Simulation summary

r²SCAN+rVV10 gives Ir1 Si1 Th1 [I4_1md, no. 109] a net spin moment of 0.00 μB/atom.